Computed values

## AlSc$_{2}$BN$_{4}$ (Cm, No. 8)
r2SCAN results
remark: doubtful
hole mass (harmonic mean over directions): 0.904 m_e

## ordered Cd$_{0.5}$Zn$_{0.5}$WO$_{4}$ (P2, No. 3), biaxially strained by -1.5% in the (100) plane
PBEsol results
calculated band gap: 2.90 eV